DFT results

- Zn2Ga3AlO8 [R-3m]: GGA-PBEsol formation energy -2.1 eV/atom
- MgZrPd2 [Fm-3m]: r²SCAN formation energy -0.7 eV/atom
- Ru5Si [Cmmm]: r²SCAN formation energy 0.0 eV/atom
- VW2TiSi8 [P4/mmm]: PET-OMat-S (machine-learned potential) formation energy -0.4 eV/atom
- Sr2Au2Zn3Si3 [C2]: LDA formation energy -0.4 eV/atom
- Ir4Sn7Pb [P-43m]: r²SCAN formation energy -0.2 eV/atom
- ScAsS [P4/nmm]: PBEsol+SOC (remark: doubtful: it includes the strain energy of another functional's geometry) formation energy -1.4 eV/atom
- ZrTiSnSe6 [P3m1]: HSE06+D3(BJ) formation energy -1.1 eV/atom
- ordered ZrIn0.5Al0.5 [P4/mmm]: BLYP formation energy -0.3 eV/atom
- Rb2CdZrO4 [I-4]: HSE formation energy -2.1 eV/atom
- In3Ga2P3Sb2 [R3m]: GGA-PBEsol formation energy -0.1 eV/atom
- ordered Ge0.2Si0.8C [I-4]: PET-OMAD-S+D3(BJ) (machine-learned potential) formation energy -0.2 eV/atom
- Sc3NiCu2 [P4/mmm]: HSE (remark: doubtful: it includes the strain energy of another functional's geometry) formation energy -0.3 eV/atom
- Ta3Pt4Cu [Pmmm]: LDA (remark: doubtful: it includes the strain energy of another functional's geometry) formation energy -0.5 eV/atom
- NaYS2 [P-3m1]: WC formation energy -1.9 eV/atom
- AgSbSn [Amm2]: GGA-PBEsol formation energy 0.1 eV/atom
- SrTa2O6 [P4/mmm]: r2SCAN+rVV10 formation energy -3.3 eV/atom
- CsBeBr3 [Cmc21]: GGA-PBEsol formation energy -1.5 eV/atom
- Sc2SbAsO6 [R3m]: MACE-MPA-0 (machine-learned potential) formation energy -2.5 eV/atom
- SrRuGe3 [I4mm]: AM05 formation energy -0.4 eV/atom
- Zn4SSeTe2 [R3m]: r²SCAN formation energy -0.7 eV/atom
- chalcopyrite CdSiAs2 [I-42d]: r²SCAN formation energy -0.2 eV/atom; vs expt.: formation enthalpy -74.5 kJ/mol, or -0.193 eV/atom
- Al5N3O3 [Pmm2]: r2SCAN+D3(BJ) formation energy -2.3 eV/atom
- BeO [I4/m]: RPA@r2SCAN formation energy -3.0 eV/atom; vs expt.: BeO (α, P63mc): formation enthalpy -145.4 kcal/mol (298 K)
- CaCdBr2 [R-3m]: PET-OMat-S (machine-learned potential) (remark: doubtful: it relaxed to a cell whose proportions differ from the given one's by over 8%) formation energy -1.5 eV/atom
- Cs2AcLaTeS3 [Pm]: r²SCAN formation energy -2.1 eV/atom
- CaZrGa [P4/nmm]: PET-MAD-S 1.6 (machine-learned potential) formation energy -0.4 eV/atom
- AgHg2GaTe4 [I-42m]: LDA formation energy -0.2 eV/atom
- In4Al2N5As [P3m1]: rev-vdW-DF2 (remark: doubtful: it includes the strain energy of another functional's geometry) formation energy -0.3 eV/atom
- Na2SnZrTe4 [P2/m]: optB86b-vdW (remark: doubtful: it includes the strain energy of another functional's geometry) formation energy -0.8 eV/atom
- PbAl2HfSe6 [R-3]: r²SCAN formation energy -1.0 eV/atom
- HfSi2C3 [P3m1]: GGA-PBEsol formation energy -0.1 eV/atom